DFT results

PBEsol+U+V (each end's U and V by linear response) gives Li4Sn3V5O16 [P1] a mean voltage for removing all the Li, by PBEsol+U+V of 3.74 V.